Ti5Pd6Al (space group Immm) by EAM (force field) (remark: doubtful: it relaxed to a cell whose proportions differ from the given one's by over 8%) -> bulk modulus B_0 114 GPa
HgGePAs (space group Cc, No. 9) by MACE-MPA-0 (machine-learned potential) -> bulk modulus B_0 56 GPa
Rb2ScSbTe4 (space group P2/m, No. 10) by DFT-PBEsol -> bulk modulus B_0 31 GPa
AgZnPS2O2 (space group C2, No. 5) by WC -> bulk modulus B_0 47 GPa
Ga2AlN2P (space group Imm2, No. 44) by PET-MAD-S 1.6 (machine-learned potential) -> bulk modulus B_0 141 GPa
Sc6MnAs2 (space group P-62m, No. 189) by DFT-PBEsol -> bulk modulus B_0 89 GPa
ordered In0.125Ga0.875Sb (space group Fmm2, No. 42) by DFT-PBEsol -> bulk modulus B_0 50 GPa
HgIn2PbBr4 (space group C2/m, No. 12) by DFT (LDA) (remark: doubtful: it relaxed to a cell whose proportions differ from the given one's by over 8%) -> bulk modulus B_0 30 GPa
CuIn4AlSe8 (space group P-42m) by BEEF-vdW -> bulk modulus B_0 27 GPa
EuGa (space group C2/m, No. 12) by DFT-PBEsol -> bulk modulus B_0 43 GPa
NbCo2Ni2Ag (space group Imm2, No. 44) by PET-OMat-S (machine-learned potential) -> bulk modulus B_0 179 GPa
Ba3AgAu3In2 (space group Cm, No. 8) by PET-MAD-S 1.6 (machine-learned potential) -> bulk modulus B_0 42 GPa